* CoSc₇Cl₁₂ in R3̄, hole transport: r²SCAN + SOC (remark: The undoped crystal's own electrons and holes change the coefficient by 10 μV/K or more up to 10¹⁹ per cm³ at 300 K, up to 10²¹ at 600 K and up to 10²¹ at 900 K, and the second set's often at heavier doping and lower temperature too. Those values hang on the gap, and on giving electrons and holes the same relaxation time. r2SCAN usually makes a gap too narrow. HSE06 gives these bands a gap of 0.65 eV) highest power factor normalised by the relaxation time at 300 K 12 ×10¹⁰ W/(m K² s), highest power factor normalised by the relaxation time at 600 K 13 ×10¹⁰ W/(m K² s), highest power factor normalised by the relaxation time at 900 K 10 ×10¹⁰ W/(m K² s)
* Sr₂TaN₃ in Cmc2₁, hole transport: r²SCAN + SOC highest power factor normalised by the relaxation time at 300 K 9.7 ×10¹⁰ W/(m K² s), highest power factor normalised by the relaxation time at 600 K 17 ×10¹⁰ W/(m K² s), highest power factor normalised by the relaxation time at 900 K 19 ×10¹⁰ W/(m K² s)
* BaSrMgAsP in Cmc2₁, electrons in the conduction band: HSE06 + SOC maximum power factor divided by relaxation time at 600 K with a Seebeck coefficient magnitude of at least 100 μV/K 9.8 ×10¹⁰ W/(m K² s), maximum power factor divided by relaxation time at 900 K with a Seebeck coefficient magnitude of at least 100 μV/K 19 ×10¹⁰ W/(m K² s)
* Cu2InAlSe2S2 in P1, holes: r²SCAN + SOC (remark: The undoped crystal's own electrons and holes change the coefficient by 10 μV/K or more up to 10¹⁸ per cm³ at 900 K, and the second set's often at heavier doping and lower temperature too. Those values hang on the gap, and on giving electrons and holes the same relaxation time. r2SCAN usually makes a gap too narrow. HSE06 gives these bands a gap of 1.71 eV) highest power factor normalised by the relaxation time at 300 K 16 ×10¹⁰ W/(m K² s), highest power factor normalised by the relaxation time at 600 K 40 ×10¹⁰ W/(m K² s), highest power factor normalised by the relaxation time at 900 K 56 ×10¹⁰ W/(m K² s)